Calculated properties

An O atom (in C7H9O2Si; bonded to C and Si; accepting an H bond from O) of the adsorbed product of the step O-SiPh(OMe)2* + H2O → O-SiPh(OH)(OMe)* + MeOH (earlier: SiPh(OMe)3 binds at O-H and loses OMe as MeOH) on (101) surface of α-cristobalite SiO2 with a single-silanol density of 4.9 nm⁻² (0.61 nm⁻² coverage) was studied in PBEsol ΔSCF on r2SCAN+rVV10 geometries (remark: its lab check passed, but had no case like this; the product may have lower forms), where its O 1s core-level binding energy (CLBE, from the surface's pre-adsorption vacuum level, aligned to one measured peak) equals 538.07 eV and its O 1s core-level shift with respect to the substrate line equals 0.13 eV.